1. gaseous Mo(NtBu)2F2, name: bis(tert-butylimido)difluoromolybdenum: ωB97X-D3(BJ) Mo-N distance (center to ligand) 1.708 Å, Mo-F distance (center to ligand) 1.877 Å, F-Mo-F angle 115 degrees, F-Mo-N angle 108 degrees, N-Mo-N angle 110 degrees
2. Rh-for-Pt substitution in a freestanding 1T-phase PtSe2 monolayer: rev-vdW-DF2 (remark: not checked against measurements) formation energy when neutral (from fcc Rh and fcc Pt) 0.60 eV